DFT results

Nb₆RuSn (Pm3̄, no. 200) by PBEsol => DOS within ~0.2 eV of EF 0.877 states/eV per atom, Hill shear modulus 83.62 GPa, Hill-averaged Young's modulus 220.0 GPa, second-order elastic constant C11 360.9 GPa, second-order elastic constant C12 117.5 GPa, second-order elastic constant C44 64.79 GPa